First-principles data

With HSE06, we obtain for ordered Mg0.5Zn1.5SiO4 (Cm) (remark: doubtful: the cell and its end members may not have kept one structure) an enthalpy of mixing ΔH_mix from the Cmc21 end members Mg2SiO4 and Zn2SiO4 of 1.083 meV per atom. Calculations on Mg3ZnSi2O8 (Cm) with rigid-ion Morse (force field) (remark: doubtful: the cell and its end members may not have kept one structure) yield an enthalpy of mixing ΔH_mix from the Cmc21 end members Mg2SiO4 and Zn2SiO4 of 5.789 meV per atom.